Computed values

Within optB88-vdW, Nb1 Ru6 Ta2 Ti3 (space group No. 164) is found to have an electronic DOS in a window of about ±0.4 eV centered on the Fermi energy of 1.123 states/eV per atom.
the (0 1 0) Bi1 In2 Ir1 O8 surface (space group No. 65) (10.4 Å thin film) was studied in hybrid DFT (HSE06) (remark: not the ground state), where its conduction band minimum below the vacuum level equals 6.13 eV.